Simulation summary

According to DFT (PBEsol), GaMnHfC (space group P-6m2) (spin-restricted) has a lattice constant a of 3.082 Å, a lattice constant c of 12.73 Å, a density of 10.00 g/cm³ and a mean distance to the nearest neighbour of 2.225 Å. At the hybrid DFT (HSE06) level, AlSc2CSn (space group P4/mmm) (remark: doubtful: it includes the strain energy of another functional's geometry) shows an energy of formation of -0.6 eV per atom. At the r2SCAN+D3(BJ) level, Pt2Hf2S3Se5 (space group P3m1) (at p = 4 GPa) shows a volume of 20 Å³ per atom. According to hybrid DFT (HSE06), Ni5Co2Fe5 (space group C2/m) (sheared by +1.12% between the [010] and [001] axes) has a calculated band gap of 0.0 eV. At the SOGGA level, Au3V (space group Pm-3m) (in the VPt3 lattice) shows a density of states within about 0.2 eV of the Fermi level of 0.870 states/eV per atom, a mean Fermi velocity of 2.598 10⁵ m/s, a spin polarisation near the Fermi level of 26.45 %, an elastic constant C12 of 322.5 GPa, an elastic constant C44 of 79.89 GPa and a largest spin moment on one atom of 2.402 μB. At the DFT (PBEsol) level, InBN2 (space group P3m1) (remark: doubtful) shows a static permittivity of 24. According to TASK, C2H6Br2SSe (space group P2_1/c) has a calculated band gap of 3.0 eV. According to DFT (PBEsol), Hg3Zn3Se5Te (space group P3m1) has an energy of formation of -0.4 eV per atom. At the DFT (r2SCAN) level, Y4CNS2 (space group P2/m) (+1.6% biaxial strain in the (001) plane) shows a longest distance from N to its first shell of neighbours of 2.533 Å and a strain normal to the (001) plane of -0.973 %. According to DFT (PBEsol), Pt2Ge2TeSe (space group P21) (+2% uniaxial strain along [010], other dimensions held) (remark: doubtful: the gap is so narrow that the bands may be crossed or inverted) has a calculated smallest direct gap of 0.656 eV. According to DFT (r2SCAN), Zn2Mg2S3Se (space group R3m) has a calculated band gap of 2.5 eV. According to hybrid DFT (HSE06), Hg2Cs2Br2I3Cl (space group Pm) (+1.6% uniaxial deformation along [001]) (remark: doubtful: it relaxed to a cell whose proportions differ from the given one's by over 8%) has a mean electron mass of 0.50 electron masses. At the optB88-vdW level, AuAsSe (space group P2_1/m) (at p = 3 GPa) (remark: doubtful) shows a density of states within about 0.2 eV of the Fermi level of 0.391 states/eV per atom. At the DFT (PBEsol) level, ReRb3O4 (space group Imm2) (in the Cs3ReO4 lattice) shows a mean distance to the nearest neighbour of 2.179 Å and a mean distance from the Rb site to its first shell of neighbours of 2.818 Å. At the r2SCAN+SOC level, B20 PtAl (space group P213) shows a density of states within about 0.2 eV of the Fermi level of 0.191 states/eV per atom. According to DFT (PBEsol), SnInCu2 (space group Cmmm) has a density of states within about 0.2 eV of the Fermi level of 0.339 states/eV per atom and a mean Fermi velocity of 10.44 10⁵ m/s. At the DFT (r2SCAN) level, zinc-blende BeS ((001) in-plane biaxial strain of +1%) shows a volume of 15 Å³ per atom. At the r2SCAN+D3(BJ) level, Mo2TaS3Se3 (space group Cm) shows an energy of formation of -1.0 eV per atom. According to PET-MAD-S 1.6 (machine-learned potential), MoGe (space group Pnma) has a volume of 16 Å³ per atom. According to DFT (r2SCAN), Pd3Co2In2 (space group C2/m) (+3% biaxial strain in the (100) plane) has a calculated band gap of 0.0 eV. According to r2SCAN+rVV10, ZnGeO3 (space group R32) has a calculated smallest direct gap of 2.607 eV. At the DFT (PBEsol) level, Zr4Si2CN (space group P-3m1) shows an energy of formation of -1.1 eV per atom. At the r2SCAN+rVV10 level, Sc4AgNi2Li (space group R-3m) shows a volume of 17 Å³ per atom. At the GW (G0W0 from r2SCAN) level, WNbLiO6 (space group P-42_1m) shows a calculated smallest direct gap of 3.975 eV and a median energy of the optical transitions of 7.520 eV.